DFT results

| Crystal | Symmetry | Case | Functional | Result |
|---|---|---|---|---|
| zinc-blende magnesium selenide | - | +2.4% biaxial strain in the (111) plane, other dimensions held | MACE-MPA-0 (machine-learned potential) | strain energy 10.88 meV atom⁻¹; ⟨σ_∥⟩ (tension positive) 2.544 GPa |
| ZnAl2O4 spinel | Fd-3m | -2.25% uniaxial strain along [111], other dimensions held | PET-OMat-S (machine-learned potential) | strain energy 5.913 meV atom⁻¹; axial stress under uniaxial loading (tensile positive) -8.710 GPa |
| cubic Mg4SSe3 | Pm-3m | -1.5% uniaxial strain along [001] | PET-OMat-S (machine-learned potential) | strain energy 1.532 meV atom⁻¹; axial stress under uniaxial loading (tensile positive) -1.668 GPa |
| cubic ZrRu2Sn | Fm-3m | +0.5% biaxial strain in the (001) plane | MS-PBEl | strain energy 0.888 meV atom⁻¹; ⟨σ_∥⟩ (tension positive) 1.956 GPa |
| beta-cristobalite SiO2 | I-42d | +4.5% shear strain between [110] and [001] | non-SCC DFTB (tight binding) | strain energy 2.300 meV atom⁻¹; tangential stress 1.210 GPa |
| orthorhombic Ge3Si | Pmma | -1.5% biaxial strain in the (010) plane | rVV10 | strain energy 4.773 meV atom⁻¹; ⟨σ_∥⟩ (tension positive) -2.313 GPa |
| trigonal SnSi3 | P3m1 | -2% uniaxial strain along [0001] | r²SCAN | strain energy 5.389 meV atom⁻¹; axial stress under uniaxial loading (tensile positive) -3.680 GPa |
| cubic zinc monoxide | F-43m | +1.2% uniaxial strain along [001] | PET-OMAD-S (machine-learned potential) | strain energy 0.305 meV atom⁻¹; axial stress under uniaxial loading (tensile positive) 0.709 GPa |
| tetragonal BiCuSeO | P4/nmm | -0.75% biaxial strain in the (001) plane | r²SCAN | strain energy 0.933 meV atom⁻¹; ⟨σ_∥⟩ (tension positive) -1.168 GPa |
| BaCu2GeSe4 | I222 | +1.5% biaxial strain in the (001) plane, other dimensions held | LDA | strain energy 3.178 meV atom⁻¹; ⟨σ_∥⟩ (tension positive) 1.425 GPa |
| 1T-hafnium(IV) selenide | - | +1.6% uniaxial strain along [1-100] | rev-vdW-DF2 | strain energy 2.305 meV atom⁻¹; axial stress under uniaxial loading (tensile positive) 1.856 GPa |
| monoclinic Ba2BiTaO6 | - | +1% biaxial strain in the (100) plane | PET-OMat-S (machine-learned potential) | strain energy 2.560 meV atom⁻¹; ⟨σ_∥⟩ (tension positive) 2.482 GPa |
| orthorhombic Ti4ZnCoN2 | Amm2 | -1.2% biaxial strain in the (010) plane | PET-OMat-S (machine-learned potential) | strain energy 4.302 meV atom⁻¹; ⟨σ_∥⟩ (tension positive) -4.677 GPa |
| AcSBr | P4/nmm | -2.4% uniaxial strain along [001] | r²SCAN | strain energy 4.614 meV atom⁻¹; axial stress under uniaxial loading (tensile positive) -1.933 GPa |
| inverse perovskite Ti3InN | - | +1.5% uniaxial strain along [001] | r²SCAN | strain energy -2.474 meV atom⁻¹; axial stress under uniaxial loading (tensile positive) -1.798 GPa |
| tetragonal Cs2ZrBr5I | I4mm | +1.6% biaxial strain in the (100) plane, other dimensions held | PBEsol | strain energy 1.382 meV atom⁻¹; ⟨σ_∥⟩ (tension positive) 0.356 GPa |
| orthorhombic dimagnesium silicate | Cmc2_1 | +2.4% biaxial strain in the (001) plane | rigid-ion Morse (force field) | strain energy 9.746 meV atom⁻¹; ⟨σ_∥⟩ (tension positive) 6.634 GPa |
| tetragonal BaScSiF | P4/nmm | +1.5% biaxial strain in the (100) plane | r²SCAN | strain energy 3.043 meV atom⁻¹; ⟨σ_∥⟩ (tension positive) 1.263 GPa |
| monoclinic InGaAl4N3P3 | Cm | -1.5% uniaxial strain along [100] | SevenNet-l3i5 (machine-learned potential) | strain energy 1.113 meV atom⁻¹; axial stress under uniaxial loading (tensile positive) -1.487 GPa |
| orthorhombic aluminum orthoniobate | Pnc2 | +2.4% uniaxial strain along [100], other dimensions held | TM | strain energy 6.428 meV atom⁻¹; axial stress under uniaxial loading (tensile positive) 8.942 GPa |
| monoclinic Sr5MgO6 | C2/m | +3% biaxial strain in the (100) plane, other dimensions held | PET-MAD-S 1.6+D3(BJ) (machine-learned potential) | strain energy 19.61 meV atom⁻¹; ⟨σ_∥⟩ (tension positive) 6.270 GPa |
| tetragonal CaMg2H6 | P4/mmm | +1.6% biaxial strain in the (110) plane | PBEsol | strain energy 1.925 meV atom⁻¹; ⟨σ_∥⟩ (tension positive) 1.624 GPa |
| cubic Sr3CaO4 | Pm-3m | -1% uniaxial strain along [001] | PET-OMat-S (machine-learned potential) | strain energy 0.855 meV atom⁻¹; axial stress under uniaxial loading (tensile positive) -1.616 GPa |
| monoclinic rubidium bisulfide | P2_1/m | +1.5% biaxial strain in the (010) plane | r2SCAN+D3(BJ)-ATM | strain energy 0.766 meV atom⁻¹; ⟨σ_∥⟩ (tension positive) 0.309 GPa |
| trigonal W4S3Se5 | P3m1 | +2.4% biaxial strain in the (0001) plane, other dimensions held | rVV10 | strain energy 16.38 meV atom⁻¹; ⟨σ_∥⟩ (tension positive) 5.128 GPa |
| orthorhombic Rb2K3AgO2Te | Pmm2 | +3% biaxial strain in the (100) plane, other dimensions held | r²SCAN | strain energy 9.651 meV atom⁻¹; ⟨σ_∥⟩ (tension positive) 1.492 GPa |
| tetragonal BaCu2O2 | I4_1/amd | +2.25% shear strain between [001] and [100] | PBEsol | strain energy 0.431 meV atom⁻¹; tangential stress 0.382 GPa |
| tetragonal Ca4AsSbO | I4mm | +1.6% biaxial strain in the (100) plane, other dimensions held | MACE-MPA-0 (machine-learned potential) | strain energy 4.251 meV atom⁻¹; ⟨σ_∥⟩ (tension positive) 1.672 GPa |
| rhombohedral Al2PSb | R3m | -4.5% biaxial strain in the (10-10) plane | r2SCAN+rVV10 | strain energy 47.32 meV atom⁻¹; ⟨σ_∥⟩ (tension positive) -7.068 GPa |
| monoclinic MgGeP2O8 | C2/m | +2% uniaxial strain along [001], other dimensions held | r2SCAN+D3(BJ) | strain energy 1.732 meV atom⁻¹; axial stress under uniaxial loading (tensile positive) 2.628 GPa |
| cubic Ca3PbF8 | Pm-3m | +0.8% biaxial strain in the (001) plane | r²SCAN | strain energy 0.951 meV atom⁻¹; ⟨σ_∥⟩ (tension positive) 1.313 GPa |
| tetragonal MgInAlSe4 | I-4 | +0.5% biaxial strain in the (110) plane | r²SCAN | strain energy 0.280 meV atom⁻¹; ⟨σ_∥⟩ (tension positive) 0.328 GPa |